DFT results

Formula  Space group  Method  Volume [Å³/atom]
Hg4 Se1 Te3  #160  LDA  32
As2 Cs1 K1 Mg2  #99  r2SCAN  30